Simulation summary

We ran r²SCAN on Ru₈B₇P in C2 and found that its net magnetic moment is 0.00 μB per atom. We ran r2SCAN+rVV10 on SrCdSiS₄ in I-4 and found that its net magnetic moment is 0.00 μB per atom. We ran r2SCAN+rVV10 on RbMgPdF5 in Imma and found that its net magnetic moment is 0.00 μB per atom. We ran r2SCAN+rVV10 on La3CI2 in C2/m and found that its net magnetic moment is 0.00 μB per atom. We ran GGA-PBE on lithium chromate in I-42m and found that its net magnetic moment is 0.00 μB per atom. When Li₂ZnO₂ in F-43m is calculated with r²SCAN, the net magnetic moment is 0.00 μB per atom. When ZrAuZn in P6₃/mmc is calculated with r²SCAN, the net magnetic moment is 0.00 μB per atom. When La4Si2Bi in I4/mmm is calculated with r²SCAN, the net magnetic moment is 0.13 μB per atom. When SrBe₂P₂ in I4/mcm is calculated with HSEsol, the net magnetic moment is 0.00 μB per atom. When MnNiGa2 in I4/mmm is calculated with r²SCAN, the net magnetic moment is 0.00 μB per atom. We ran r²SCAN on NiZr3SbTe5 in P-1 and found that its net magnetic moment is 0.00 μB per atom. When TmPtSb in F-43m is calculated with GGA-PBE (remark: 4f moments left out), the net magnetic moment is 0.00 μB per atom. When Li₂SrCa₂O₄ in P6₃/mmc is calculated with r²SCAN, the net magnetic moment is 0.00 μB per atom. When Sc₅Be₃B₁₂ in P-6m2 is calculated with GGA-PBE, the net magnetic moment is 0.00 μB per atom. We ran r²SCAN on NaPdO2 in C2/m and found that its net magnetic moment is 0.00 μB per atom. When Pb₃SnSb₂Te₄ in R-3m is calculated with r2SCAN+rVV10, the net magnetic moment is 0.00 μB per atom. When LiCa2Tl in Fm-3m is calculated with GGA-PBE, the net magnetic moment is 0.00 μB per atom. When FeRuCl₆ in P312 is calculated with r2SCAN+U, the net magnetic moment is 0.00 μB per atom. We ran r²SCAN on ScPtSi₂ in Pnma and found that its net magnetic moment is 0.00 μB per atom. When A-site-ordered perovskite CaMn₃V₄O₁₂ is calculated with r²SCAN, the net magnetic moment is 0.95 μB per atom. When AlF3 in P42/mnm is calculated with r²SCAN, the net magnetic moment is 0.00 μB per atom. We ran r²SCAN on Ba3Si4B4O17 in C2/c and found that its net magnetic moment is 0.00 μB per atom. When KAgS in P6₃/mmc is calculated with optB86b-vdW, the net magnetic moment is 0.00 μB per atom. We ran r2SCAN+rVV10 on PbMnTeO₆ in P312 and found that its net magnetic moment is 0.00 μB per atom. When TlCuCrF₆ in C2/c is calculated with r2SCAN+rVV10, the net magnetic moment is 0.00 μB per atom. We ran r²SCAN on B-niobium(V) oxide and found that its net magnetic moment is 0.00 μB per atom. When WTcCl₆ in P-31m is calculated with r2SCAN+U+rVV10, the net magnetic moment is 0.00 μB per atom. We ran r2SCAN+rVV10 on RuIrF8 in C2 and found that its net magnetic moment is 0.30 μB per atom. We ran GGA-PBE on sodium yttrium fluoride in Pmn2₁ and found that its net magnetic moment is 0.00 μB per atom. We ran r2SCAN+rVV10 on Cs₆BrCl in Fm-3m and found that its net magnetic moment is 0.00 μB per atom. When HgP₂N₄ in I-4 is calculated with r2SCAN+rVV10, the net magnetic moment is 0.00 μB per atom. When Li2MnO3 in Fddd is calculated with r2SCAN+U, the net magnetic moment is 0.50 μB per atom.